* AlPtMo<sub>6</sub> in Pm-3, +2% uniaxial deformation along [001], cell otherwise fixed: EAM (force field) energy relative to the unstrained structure 7.972 meV/atom, uniaxial stress σ (positive in tension) 7.761 GPa
* ordered Zr<sub>0.5</sub>Hf<sub>0.5</sub>O<sub>2</sub> in P-4m2: optB88-vdW cell volume per atom 11.2 Å³/atom